Formula & System & Functional & Remark & Result \\
\hline
short-circuited Rh(111)/Hf$_{0.5}$Zr$_{0.5}$O$_2$(111)/Rh(111) capacitor with the film in the ferroelectric Pca2_1 phase & 6 cation planes thick, ordered alloy, fcc Rh strained to fit the film, abrupt single-domain model, polarization counted from cubic fluorite, polarized from bottom to top, with one O vacancy just above cation plane 1 from the bottom (by its place in the cubic fluorite), on a site that is fourfold in the bulk, one per 45 Å², neutral cell & r²SCAN+rVV10 & not checked against measurements & uncorrected vacancy formation energy referenced to O$_2$ at 0 K 4.31 eV; electron donation from the defect to the bottom electrode (BE) atoms by Bader partitioning 0.84; Bader electron transfer from the defect to the top electrode atoms 0.04 \\
MFM capacitor at V = 0 (film: Pca21 Hf$_{0.5}$Zr$_{0.5}$O$_2$ (001), both electrodes: Mo (110)) & 8 cation planes thick, ordered alloy, bcc Mo strained to fit the film, abrupt single-domain model, polarization counted from cubic fluorite, polarized from bottom to top, with one O vacancy between cation planes 1 and 2 from the bottom, on a site that is threefold in the bulk, one per 79 Å², neutral cell & RPBE on r²SCAN+rVV10 geometries & not checked against measurements & uncorrected vacancy formation energy referenced to O$_2$ at 0 K 4.96 eV \\